Simulation summary

compound & space group & case & method & result \\
\hline
Al$_{6}$As$_{5}$Sb & P3m1, no. 156 & +3% (0001) biaxial strain, out-of-plane dimension fixed & GFN1-xTB (tight binding) & total energy per atom referenced to zero strain 17.56 meV per atom; average in-plane normal stress (+ tensile, − compressive) 3.860 GPa \\
Zn$_{3}$Mg$_{3}$Se$_{5}$Te & P3m1, no. 156 & - & r2SCAN & lowest Γ-point phonon frequency excluding acoustic modes (imaginary reported as negative) 27.19 1/cm \\
Cu$_{3}$Ir$_{4}$Si$_{2}$ & P-3m1, no. 164 & - & PBEsol & B$_{0}$ 267 GPa \\
Li$_{3}$SbSe$_{4}$ & I-42m, no. 121 & - & r2SCAN & mass density 3.756 g cm⁻³; mean NN distance 2.522 angstrom; cell parameter a 5.972 angstrom; lattice constant c 11.37 angstrom; Se-site bond length averaged over the 4 nearest neighbours 2.546 angstrom \\
Ca$_{3}$ZnO & Pm-3m, no. 221 & - & LDA & DOS near E$_{F}$ (about ±0.2 eV) 0.725 states/eV per atom \\
Lu2AsTe & R-3m & - & PET-MAD-S 1.6 (machine-learned potential) & formation energy from the elements -1.59 eV/atom \\
NaScTe$_{2}$ & P6$_{3}$/mmc, no. 194 & - & HSE06 & formation energy from the elements -1.38 eV/atom \\
SrAg2Al3 & P6/mmm & on the lattice of SrPd2Al3 & PBEsol+SOC & DOS near E$_{F}$ (about ±0.2 eV) 0.289 states/eV per atom \\
Ga$_{2}$GeTe & I-42d, no. 122 & - & r2SCAN & volume per atom 26.5 Å³ per atom \\
ordered ZnS$_{0.5}$Se$_{0.5}$ & R3m, no. 160 & - & BEEF-vdW & theoretical minimum direct band gap 1.356 eV \\
In$_{3}$PAsSb & C222$_{1}$, no. 20 & - & PET-OMAD-S (machine-learned potential) & formation energy from the elements -0.14 eV/atom \\
ordered ScSb$_{0.25}$As$_{0.75}$ & Pm-3m, no. 221 & - & PBEsol & transverse elastic wave velocity in the polycrystal 3.102 km/s; θ$_{D}$ from the mean sound velocity 371.3 K \\